Simulation summary

AM05 predicts that YHfZrTi (space group Cm) has an electronic DOS in a window of about ±0.4 eV centered on the Fermi energy of 1.190 states/eV per atom and an alloy formation enthalpy from the Pmm2 parent compounds YHfZr2 and YHfTi2 of -1.119 meV/atom.

vdW-DF-cx predicts that Zr3WO8 (space group P1) has an electronic DOS in a window of about ±0.4 eV centered on the Fermi energy of 0.379 states/eV per atom.

PBEsol gives the (10-10) surface of hcp Al (9.9 Å film) an electronic DOS in a window of about ±0.4 eV centered on the Fermi energy of 0.464 states/eV per atom.

LDA predicts that a Sb_Mg center (next to 6 Te) in CdMg4SeTe4 (space group R-3m) (25% Sb) has an electronic DOS in a window of about ±0.4 eV centered on the Fermi energy of 0.197 states/eV per atom.

r2SCAN gives BiInAsSb (space group R3m) an electronic DOS in a window of about ±0.4 eV centered on the Fermi energy of 0.569 states/eV per atom.

GFN1-xTB (tight binding) predicts that TaSi4C5 (space group P3m1) (remark: doubtful: the average over energy may be far from the value at the Fermi level itself, and can even change the other way) has an electronic DOS in a window of about ±0.4 eV centered on the Fermi energy of 0.209 states/eV per atom.

PBEsol predicts that a neutral Ni vacancy in PtCuNi (space group F-43m) (24-atom cell) has an electronic DOS in a window of about ±0.4 eV centered on the Fermi energy of 1.285 states/eV per atom, a DOS spin polarization near EF of -49.16 %, a total spin magnetic moment of the cell of 7.226 μB and a maximum spin magnetic moment on a single atom of 0.822 μB.

SCAN gives SnGeSb4Te8 (space group P2/m) an electronic DOS in a window of about ±0.4 eV centered on the Fermi energy of 0.393 states/eV per atom.

r2SCAN predicts that Sb substituting for Ge in Pd4Al3Ge (space group R3) (1 in 4) (remark: doubtful) has an electronic DOS in a window of about ±0.4 eV centered on the Fermi energy of 0.255 states/eV per atom.

PBE predicts that a neutral Al-on-Cu antisite in AlCu (space group R-3m) (32-atom cell) has an electronic DOS in a window of about ±0.4 eV centered on the Fermi energy of 0.319 states/eV per atom.

PBEsol gives TaHfCo3Ga (space group P-6m2) an electronic DOS in a window of about ±0.4 eV centered on the Fermi energy of 1.197 states/eV per atom.

PBE predicts that TaVC2 (space group Pmm2) has an electronic DOS in a window of about ±0.4 eV centered on the Fermi energy of 0.702 states/eV per atom, a DOS spin polarization near EF of 0.81 % and a maximum spin magnetic moment on a single atom of 0.683 μB.

rev-vdW-DF2 gives a Li_Ag center in AgCuAl2 (space group P4mm) (25% Li) an electronic DOS in a window of about ±0.4 eV centered on the Fermi energy of 0.341 states/eV per atom.

PBEsol predicts that a Ta_i^{×} center in Ta (space group Im-3m) (32-atom cell) has an electronic DOS in a window of about ±0.4 eV centered on the Fermi energy of 1.026 states/eV per atom.

optB88-vdW gives a V_Ga^{×} center (next to 3 N and 1 P) in Ga2NP (space group R3m) (28-atom cell) an electronic DOS in a window of about ±0.4 eV centered on the Fermi energy of 0.229 states/eV per atom.

PBE gives an As_Se center in TaNbSe2Te2 (space group P-6m2) (1 in 8) an electronic DOS in a window of about ±0.4 eV centered on the Fermi energy of 0.686 states/eV per atom.